Within TM, Pd<sub>Cd</sub> in zinc blende cadmium telluride (F-43m) (1 of 16 replaced) (remark: doubtful) is found to have a net spin moment of the cell of 0.245 μB and a largest spin moment on one atom of 0.080 μB.
H substituting for O (next to 2 Mo and 2 Ni) in Ni2Mo3O8 (P63mc) (1 in 16) was studied in HSE06 (remark: doubtful), where its net spin moment of the cell equals 7 μB.
Mn<sub>Ge</sub> in Cd<sub>2</sub>GeAs<sub>4</sub> (Pnma) (1 of 4 replaced) was studied in BEEF-vdW (remark: doubtful: the moment doesn't fit the electron count, so bands are partly filled on this k-mesh), where its net spin moment of the cell equals 3.401 μB and its largest spin moment on one atom equals 3.535 μB.
Nb<sub>Ti</sub> in TiVMo<sub>2</sub>O<sub>6</sub> (R3) (1 of 4 replaced) was studied in r²SCAN+rVV10 (remark: doubtful), where its net spin moment of the cell equals 3.001 μB and its largest spin moment on one atom equals 1.776 μB.